First-principles data

Calculations on Mo substituting for Cr (next to 4 Cr and 4 Si) in Cr3Si (Fm-3m) (1 in 24) with SCAN (remark: doubtful: it includes the strain energy of another functional's geometry) yield a substitution energy of 0.82 eV.